DFT results

Crystal, Method, Remark, Result
TmAu(111) grown on LuPO4(110), r2SCAN+rVV10, this method failed a lab check: work of separation, work of separation (WoS) 1.19 J m-2
Pb3O4(110) grown on WSe2(0001), r2SCAN+rVV10, -, work of separation (WoS) 0.34 J m-2; shortest interatomic distance across the interface 3.44 Å; interface dipole potential step ΔV -0.01 eV
VTc(100) grown on LaZn5(11-21), r2SCAN+rVV10, -, work of separation (WoS) 3.74 J m-2; shortest interatomic distance across the interface 2.57 Å; contact potential difference (CPD) 0.26 eV
TaSe3(10-1) grown on YInO3(11-20), r2SCAN+rVV10, this method failed a lab check: work of separation, work of separation (WoS) 0.43 J m-2
R-3m La2GeI2(0001) on Pm-3m SrTiO3(110), r2SCAN+rVV10, -, work of separation (WoS) 0.27 J m-2; shortest interatomic distance across the interface 3.33 Å; interface dipole potential step ΔV -0.15 eV
PdSe2(001) grown on NdS2(100), r2SCAN+rVV10, -, work of separation (WoS) 0.59 J m-2; shortest interatomic distance across the interface 3.29 Å; interface dipole potential step ΔV -0.38 eV
CdTe(110) grown on Cu3TaS4(110), r2SCAN+rVV10, -, work of separation (WoS) 0.59 J m-2; shortest interatomic distance across the interface 2.45 Å; interface dipole potential step ΔV 0.24 eV
TmAu(111) grown on Mo2N(001), r2SCAN+rVV10, -, work of separation (WoS) 2.96 J m-2; shortest interatomic distance across the interface 2.27 Å; contact potential difference (CPD) -0.06 eV
PbClF(001) grown on Ge2As2Te5(0001), r2SCAN+rVV10, -, work of separation (WoS) 0.23 J m-2; shortest interatomic distance across the interface 3.55 Å; interface dipole potential step ΔV 0.08 eV
SrWO4(001) grown on K2HgO2(001), r2SCAN+rVV10, -, work of separation (WoS) 0.53 J m-2; shortest interatomic distance across the interface 2.64 Å; interface dipole potential step ΔV 2.25 eV
WS2(0001) grown on CeO2(111), r2SCAN+rVV10, -, work of separation (WoS) 0.35 J m-2; shortest interatomic distance across the interface 3.03 Å; interface dipole potential step ΔV -0.01 eV
Al(111) on ZrO2(001) (baddeleyite structure), r2SCAN+rVV10, this method failed its lab check, interfacial cleavage energy 1.21 J m-2; W_ad (capped at 2γ_metal) 1.21 J m-2; wetting angle 80 deg
As2Se3(010) grown on BiOI(001), r2SCAN+rVV10, -, work of separation (WoS) 0.22 J m-2; shortest interatomic distance across the interface 3.48 Å; interface dipole potential step ΔV 0.02 eV
W5Si3(100) grown on 4H SiC(10-10), r2SCAN+rVV10, this method failed a lab check: work of separation, work of separation (WoS) 2.59 J m-2
Ca3WO6(001) grown on AlGaN2(010) [wurtzite (10-10)], r2SCAN+rVV10, -, work of separation (WoS) 1.57 J m-2; shortest interatomic distance across the interface 1.88 Å; interface dipole potential step ΔV -2.29 eV
Nb5Si3(110) grown on MgF2(100), r2SCAN+rVV10, this method failed a lab check: work of separation, work of separation (WoS) 0.77 J m-2
Sn(100) on CaZrO3(001) (orthorhombic perovskite structure), r2SCAN+rVV10, this method failed a lab check: a work of adhesion's change between two substrates, interfacial cleavage energy 0.77 J m-2; W_ad (capped at 2γ_metal) 0.77 J m-2; wetting angle 73 deg
Ta3N5(001) grown on ScAlN2(100) [wurtzite (11-20)], r2SCAN+rVV10, -, work of separation (WoS) 2.47 J m-2; shortest interatomic distance across the interface 1.93 Å; interface dipole potential step ΔV 0.76 eV
CuInTe2(110) grown on BP(110), r2SCAN+rVV10, -, work of separation (WoS) 1.01 J m-2; shortest interatomic distance across the interface 2.18 Å; interface dipole potential step ΔV -0.75 eV
Ca3BiN(100) grown on Ca4As2O(001), r2SCAN+rVV10, -, work of separation (WoS) 1.04 J m-2; shortest interatomic distance across the interface 2.19 Å; interface dipole potential step ΔV -0.59 eV
Zr(10-11) grown on YCuS2(100), r2SCAN+rVV10, this method failed a lab check: work of separation, work of separation (WoS) 1.80 J m-2
monoclinic MoO2(010) grown on BeSiN2(100), r2SCAN+rVV10, this method failed a lab check: work of separation, work of separation (WoS) 1.98 J m-2
C2/c Bi2Se3O10(110) on I4/mmm BaO2(001), r2SCAN+rVV10, -, work of separation (WoS) 0.39 J m-2; shortest interatomic distance across the interface 2.21 Å; interface dipole potential step ΔV 1.02 eV
Ga2AsP(100) [zincblende (110)] grown on YNiBi(110), r2SCAN+rVV10, -, work of separation (WoS) 1.44 J m-2; shortest interatomic distance across the interface 2.27 Å; interface dipole potential step ΔV 1.02 eV